Computed values

monoclinic InGaZnO4 (P2/m, No. 10), F–Hf complex (F(i)–Hf(In)), with its cations ordered, in its lowest form at each charge by DFT-r2SCAN (remark: not checked against measurements) -> relaxation volume (charge 0) 2.4 Å³, slope of the formation energy with tensile biaxial strain in the (001) plane (charge 0) -103 meV/%, slope of the formation energy with tensile strain under uniaxial stress along [100] (charge 0) -38 meV/%